Simulation summary

At the r2SCAN level, SnZn3Rh4 in P4/mmm, #123 shows a bulk modulus K of 195 GPa. At the r2SCAN level, Co4ThNd in Pmmm, #47 shows a bulk modulus K of 105 GPa. According to r2SCAN, GdRhIn2 in Cmcm has a bulk modulus K of 94 GPa. According to r²SCAN+U, Mo2FeTlO8 in Pnma, #62 has a bulk modulus K of 28 GPa.